Simulation summary

When bixbyite-type Zr$_{2}$ON$_{2}$ (space group Ibca, no. 73) is calculated with derived from HSE06, and from the study of doping limits (r2SCAN, against HSE06's band edges), the doping-limit window width is 0.07 eV.
When NaZn2AlTe4 (space group I-4) is calculated with derived from HSE06, and from the study of doping limits (r2SCAN, against HSE06's band edges), the doping-limit window width is 0.60 eV.
We ran derived from HSE06, and from the study of doping limits (r2SCAN, against HSE06's band edges) on ordered Ge$_{0.4375}$Si$_{0.5625}$ (space group P1, no. 1) and found that its doping-limit window width is 3.27 eV.
We ran derived from HSE06, and from the study of doping limits (r2SCAN, against HSE06's band edges) on Al$_{2}$Zn$_{3}$MgAgLiO$_{8}$ (space group P2, no. 3) and found that its doping-limit window width is 0.25 eV.
We ran derived from HSE06, and from the study of doping limits (r2SCAN, against HSE06's band edges) on ordered Ba$_{0.5}$Sr$_{0.5}$V$_{2}$N$_{4}$ (space group P$\bar{3}$1m, no. 162) and found that its doping-limit window width is 2.03 eV.
When Mg2ScSbN4 (space group P2/c) is calculated with derived from HSE06, and from the study of doping limits (r2SCAN+rVV10, against HSE06's band edges), the doping-limit window width is 0.08 eV.
When HgCaSe$_{2}$ (space group Pnnm, no. 58) is calculated with derived from HSE06, and from the study of doping limits (r2SCAN, against HSE06's band edges), the doping-limit window width is 2.02 eV.
We ran derived from HSE06, and from the study of doping limits (r2SCAN, against HSE06's band edges) on AlZn$_{6}$AgTe$_{2}$S$_{6}$ (space group Fmm2, no. 42) and found that its doping-limit window width is 0.52 eV.
When GaLi$_{3}$GeSe$_{5}$ (space group Cc, no. 9) is calculated with derived from HSE06, and from the study of doping limits (r2SCAN+rVV10, against HSE06's band edges), the doping-limit window width is 0.94 eV.
We ran derived from HSE06, and from the study of doping limits (r2SCAN+rVV10, against HSE06's band edges) on Al$_{2}$MgLiSbTe$_{3}$ (space group Cm, no. 8) and found that its doping-limit window width is 0.80 eV.
When ordered Ga$_{0.5}$Al$_{0.5}$S (space group R3m, no. 160) is calculated with derived from HSE06, and from the study of doping limits (r2SCAN+rVV10, against HSE06's band edges), the doping-limit window width is 2.41 eV.
When GaLiSiTeS$_{3}$ (space group P1, no. 1) is calculated with derived from HSE06, and from the study of doping limits (r2SCAN, against HSE06's band edges), the doping-limit window width is 0.77 eV.
We ran derived from HSE06, and from the study of doping limits (r2SCAN, against HSE06's band edges) on TaRhO$_{4}$ (space group P2, no. 3) and found that its doping-limit window width is 0.38 eV.
We ran derived from HSE06, and from the study of doping limits (r2SCAN+rVV10, against HSE06's band edges) on Rb3Ta3W13S32 (space group P-6) and found that its doping-limit window width is 0.64 eV.
When CdAg$_{2}$GeTe$_{3}$Se (space group Cm, no. 8) is calculated with derived from HSE06, and from the study of doping limits (r2SCAN+rVV10, against HSE06's band edges), the doping-limit window width is 0.31 eV.
We ran derived from HSE06, and from the study of doping limits (r2SCAN+rVV10, against HSE06's band edges) on Al$_{3}$LiNaSbTe$_{4}$ (space group Imm2, no. 44) and found that its doping-limit window width is 1.10 eV.
We ran derived from HSE06, and from the study of doping limits (r2SCAN, against HSE06's band edges) on Li2CdSiTe2S2 (space group C2) and found that its doping-limit window width is 0.76 eV.
When Sn$_{3}$Mg$_{2}$O$_{8}$ (space group P6$_{3}$mc, no. 186) is calculated with derived from HSE06, and from the study of doping limits (r2SCAN, against HSE06's band edges), the doping-limit window width is 2.16 eV.
We ran derived from HSE06, and from the study of doping limits (r2SCAN, against HSE06's band edges) on Li$_{5}$Rb$_{27}$Si$_{32}$ (space group P1, no. 1) and found that its doping-limit window width is 0.55 eV.
We ran derived from HSE06, and from the study of doping limits (r2SCAN, against HSE06's band edges) on Lu3CuGeS7 (space group P63) and found that its doping-limit window width is 1.02 eV.
We ran derived from HSE06, and from the study of doping limits (r2SCAN+rVV10, against HSE06's band edges) on AlSb$_{2}$ (space group Cmc2$_{1}$, no. 36) and found that its doping-limit window width is 1.34 eV.
We ran derived from HSE06, and from the study of doping limits (r2SCAN, against HSE06's band edges) on ZnAl2SnP4 (space group I-4) and found that its doping-limit window width is 1.02 eV.
We ran derived from HSE06, and from the study of doping limits (r2SCAN+rVV10, against HSE06's band edges) on ZnLi$_{2}$SiTe$_{4}$ (space group I$\bar{4}$, no. 82) and found that its doping-limit window width is 0.72 eV.
When chalcopyrite magnesium germanium phosphide is calculated with derived from HSE06, and from the study of doping limits (r2SCAN, against HSE06's band edges), the doping-limit window width is 1.53 eV.